DFT results

Task: estimate the PBE+D3(BJ) result for monoclinic TaPt3S6Se2 (space group P2/m, no. 10).
Answer: distance from platinum to the closest atom in its first coordination shell 2.381 Å and longest Pt–neighbour distance in the first coordination sphere 2.530 Å